Calculated properties

Compound & Space group & System & Method & E$_{f}$ [eV] \\
\hline
AlMoTi$_{2}$ & Fm$\bar{3}$m & neutral titanium vacancy (VTi), 32-atom supercell, elemental reference states & DFT-PBEsol & 3.09 \\
Mg2GeSiN4 & I-4 & neutral Mg vacancy (site 2 of 2), 40-atom cell, from the pure elements & DFT-PBEsol & 6.54 \\